r²SCAN gives Sn-119 Moessbauer spectrometry of Sc3Cu4Sn4 in Immm an average Mössbauer isomer shift (IS) referenced to CaSnO3 or SnO2 of 1.65 mm/s. r²SCAN gives Sn-119 Moessbauer spectrometry of Au3Sn4As in Cmmm an average Mössbauer isomer shift (IS) referenced to CaSnO3 or SnO2 of 2.43 mm/s. r²SCAN+rVV10 gives Sn-119 Moessbauer spectrometry of Sn6Te5S in C2/m an average Mössbauer isomer shift (IS) referenced to CaSnO3 or SnO2 of 3.54 mm/s. r²SCAN predicts that Sn-119 Moessbauer spectrometry of LaRhPdSn2 in P2_1/m has an average Mössbauer isomer shift (IS) referenced to CaSnO3 or SnO2 of 1.70 mm/s. r²SCAN gives Sn-119 Moessbauer spectrometry of Sn5W8O22 in P6_3/m an average Mössbauer isomer shift (IS) referenced to CaSnO3 or SnO2 of 3.28 mm/s. r²SCAN gives Sn-119 Moessbauer spectrometry of Ba2MgCu3Sn4 in P-4m2 an average Mössbauer isomer shift (IS) referenced to CaSnO3 or SnO2 of 2.03 mm/s. r²SCAN gives Sn-119 Moessbauer spectrometry of LiHoSn in P6_3mc an average Mössbauer isomer shift (IS) referenced to CaSnO3 or SnO2 of 1.74 mm/s. r²SCAN predicts that Sn-119 Moessbauer spectrometry of Ca2Rh3AuSn4 in P-4m2 has an average Mössbauer isomer shift (IS) referenced to CaSnO3 or SnO2 of 1.70 mm/s. r²SCAN predicts that Sn-119 Moessbauer spectrometry of La3Ag2Sn4 in C2/m has an average Mössbauer isomer shift (IS) referenced to CaSnO3 or SnO2 of 1.83 mm/s. r²SCAN gives Sn-119 Moessbauer spectrometry of Ag2ScSn3Se6 in C2/m an average Mössbauer isomer shift (IS) referenced to CaSnO3 or SnO2 of 3.54 mm/s. r²SCAN gives Sn-119 Moessbauer spectrometry of Na4Sn4(C2O4)3F6 in P-1 an average Mössbauer isomer shift (IS) referenced to CaSnO3 or SnO2 of 3.28 mm/s. r²SCAN gives the 119Sn Mössbauer spectrum of Ba2Pd3Sn4Ge in P-4m2 an average Mössbauer isomer shift (IS) referenced to CaSnO3 or SnO2 of 2.03 mm/s.